First-principles data

r2SCAN+rVV10 predicts that InTaO4 (010) on cubic C (100) has an interfacial work of separation of 2.63 J/m^2, a shortest interatomic distance across the interface of 1.42 angstrom and an interface dipole potential of -1.48 eV.
r2SCAN meta-GGA predicts that the GdB2/BP (001) contact has an energy per unit interface area of 0.96 J/m^2.
r2SCAN+rVV10 with HSE06 band edges gives the MgF2 (110)/CdSiAs2 (101) interface a valence band offset (film relative to the substrate) of -6.47 eV and a conduction band offset (film relative to the substrate) of 1.71 eV.
r2SCAN meta-GGA predicts that TiCo3 on Si(111) has an energy per unit interface area of 0.25 J/m^2.
r2SCAN with hybrid band edges predicts that a-Mg0.7Si0.3O1.3 deposited on Si (remark: a learned potential made the glass; this method failed its lab check) has a conduction band discontinuity (insulator relative to the semiconductor) of 1.453 eV and a valence band discontinuity (barrier for holes) of 4.456 eV.
r2SCAN+rVV10 gives CaZrO3 (010) on Pt (100) (remark: this method missed its lab check) a bulk static dielectric constant of the film material along the film normal of 49.4 and a surface-normal component of the film material's bulk electronic dielectric tensor of 4.23.
r2SCAN with HSE06 band edges predicts that the Cu3Se2/O-terminated diamond (110) contact (remark: this method failed its lab check) has a barrier height ΦBn of 3.95 eV and a barrier height ΦBp of 1.35 eV.
r2SCAN+rVV10 gives TlInSe2 (100) on YTaO4 (010) an interfacial work of separation of 0.47 J/m^2, a shortest interatomic distance across the interface of 2.80 angstrom and an interface dipole potential of 0.18 eV.
r2SCAN+rVV10 predicts that P63/mmc Hf(10-10) on Fm-3m LaSb(100) has an interfacial work of separation of 2.07 J/m^2, a shortest interatomic distance across the interface of 3.00 angstrom and a V_CPD of 0.09 eV.
HSE06 hybrid DFT gives La-for-Ni substitution at the NiSi0.5Ge0.5(010)/Si0.5Ge0.5(001) interface (1.62×10¹⁴ per cm²) (remark: another sort of site lies lower; a nearly equal site gives another shift; an idealized interface; the same calculation in r2SCAN failed its lab check) a dopant energy on the Ge lattice site in the second NiSi0.5Ge0.5 atomic layer from the interface, relative to the primary interface site of -1.11 eV, a dopant energy on the Ni lattice site in the second NiSi0.5Ge0.5 atomic layer from the interface, relative to the primary interface site of 0.00 eV and an energy at the Ni site in bulk NiSi0.5Ge0.5 relative to the main interface site of 2.24 eV.
r2SCAN meta-GGA predicts that the Ta/β-Ga2O3 (-201) contact has an energy per unit interface area of -1.48 J/m^2.
r2SCAN+rVV10 predicts that SrTiN2 (001) on Si (100) has a shortest interatomic distance across the interface of 1.75 angstrom and an interface dipole potential of -3.55 eV.
r2SCAN with HSE06 band edges predicts that Mn/a-HfSiO4 (remark: a learned potential made the glass; doubtful) has a barrier height ΦBp of 4.384 eV.
r2SCAN+rVV10 predicts that VH2 (111) on SnWO4 (100) (remark: this method failed a lab check: work of separation) has an interfacial work of separation of 0.63 J/m^2.
r2SCAN+rVV10 predicts that Pnnm PtGe2(110) on P63/mmc MoS2(0001) has a shortest interatomic distance across the interface of 2.84 angstrom and an interface dipole potential of -0.34 eV.
r2SCAN with HSE06 band edges predicts that the Au/Cd2SeTe (110) contact (remark: this method failed a lab check: a barrier's change between two contacts on one III–V crystal; this method failed a lab check: a barrier's change between two nitrides or other such compounds on Si or Ge) has a barrier height ΦBn of 0.10 eV and a barrier height ΦBp of 1.00 eV.
r2SCAN with HSE06 band edges gives the Zr2Ga/SiGe (001) contact (remark: this method failed its lab check) a barrier height ΦBn of 0.38 eV and a barrier height ΦBp of 0.65 eV.
r2SCAN+rVV10 predicts that ScGe2 (010) on SrBi2Ta2O9 (100) has a shortest interatomic distance across the interface of 2.01 angstrom and an interface dipole potential of 0.35 eV.
HSE06 hybrid DFT gives In in place of Si at the interface of C54-TiSi2(010) on Si(001) (1.35×10¹⁴ per cm²) (remark: an idealized interface; the same calculation in r2SCAN failed its lab check) an electron Schottky barrier height shift, doped minus undoped of 0.03 eV.
r2SCAN+rVV10 with HSE06 band edges predicts that NbSb2 (001)/SrBi2Ta2O9 (100) (remark: this method failed a lab check: a barrier's change between two metals on one substrate) has a barrier height ΦBn of 0.62 eV and a barrier height ΦBp of 3.12 eV.
r2SCAN+rVV10 with HSE06 band edges predicts that Ba (110) in contact with KBr (110) has a barrier height ΦBn of 0.59 eV.
r2SCAN+rVV10 predicts that Ca2PI (0001) on SnS2 (0001) has an interfacial work of separation of 0.13 J/m^2, a shortest interatomic distance across the interface of 3.58 angstrom and an interface dipole potential of -0.28 eV.
r2SCAN+rVV10 gives AlN (10-10) on cubic GeTe (100) an interfacial work of separation of 1.21 J/m^2, a shortest interatomic distance across the interface of 2.00 angstrom and an interface dipole potential of -0.63 eV.
r2SCAN+rVV10 with HSE06 band edges gives the CsO (010)/GaSb (111)A interface a valence band offset (film relative to the substrate) of -1.53 eV and a conduction band offset (film relative to the substrate) of 1.08 eV.